Simulation summary

According to hybrid DFT (HSE06), Bi9AuNb4W4O36 (Pm) has a computed bandgap of 2.54 eV.
According to hybrid DFT (HSE06), orthorhombic rhodium indium arsenide Rh5InAs2 (Pbam, #55) has a computed bandgap of 0.00 eV.